DFT results

ωB97M-V//ωB97X-D3(BJ) gives gaseous MoO(OMe) (name: methoxooxomolybdenum) a Mo 5s AO contribution to the ionized MO (vertical ionization) of 49 %, a Mo 4d AO contribution to the ionized MO (vertical ionization) of 29 %, an O 2p AO contribution to the ionized MO (vertical ionization) of 15 %, a proportion of the orbital vacated on vertical ionisation lying outside the occupied shells of the free atoms of 7 % and a hole-orbital RMS radius (vertical ionisation) of 1.7 Å.
ωB97M-V//ωB97X-D3(BJ) gives gaseous MoOCl (name: chlorooxomolybdenum) a Mo 5s AO contribution to the ionized MO (vertical ionization) of 41 %, a Mo 4d AO contribution to the ionized MO (vertical ionization) of 33 %, an O 2p AO contribution to the ionized MO (vertical ionization) of 16 %, a proportion of the orbital vacated on vertical ionisation lying outside the occupied shells of the free atoms of 9 % and a hole-orbital RMS radius (vertical ionisation) of 1.6 Å.